First-principles data

Crystal & Symmetry & Case & Functional & Remark & Result \\
\hline
Mo2Ag2Cu & I4mm & - & hybrid DFT (HSE06) & - & ΔE$_f$ 0.51 eV per atom \\
PbSn$_3$Se$_4$ & #65 & - & revPBE0 & - & calculated direct gap E$_g$,dir 0.385 eV \\
BaMn$_2$PAs & #107 & - & SevenNet-0 (machine-learned potential) & - & ΔE$_f$ -0.72 eV per atom \\
Ba$_2$OsBiO$_6$ & #148 & under uniaxial strain of +0.75% in the [1-100] direction & hybrid DFT (HSE06) & not the ground state; without LO-TO splitting & maximum zone-center phonon frequency (no LO-TO splitting) 753 cm-1 \\
Ta$_2$TiRh$_9$ & #164 & - & DFT (PBEsol) & - & lowest optical phonon frequency at Γ (imaginary shown as negative) 103.5 cm-1 \\
PbSiO$_3$ & #221 & under biaxial strain of -4.5% in the (001) plane, other dimensions fixed & DFT (PBEsol) & without LO-TO splitting & maximum zone-center phonon frequency (no LO-TO splitting) 741 cm-1 \\
ScSnIO$_6$ & #149 & - & MS1 & - & calculated direct gap E$_g$,dir 1.252 eV \\
SrPbSn$_2$O$_6$ & #146 & under uniaxial strain of +1.6% in the [0001] direction & PBEsol+D3(BJ) & - & calculated energy band gap 2.40 eV \\
Ca2Co2BSi & C2/m & - & PET-OMat-S (machine-learned potential) & - & volume 18.0 Å³/atom \\
ordered AuGaSe$_{1.5}$Te$_{0.5}$ & #5 & - & EV93 & - & harmonic average of the effective mass of holes over crystal directions 0.218 m₀ \\
La$_4$Pd$_2$Zn$_2$BC & #139 & under uniaxial strain of -1.2% in the [100] direction & r2SCAN+SOC & - & volume 23.3 Å³/atom \\
SrRh$_3$Ga$_2$ & #191 & - & rev-vdW-DF2 & - & volume 17.9 Å³/atom \\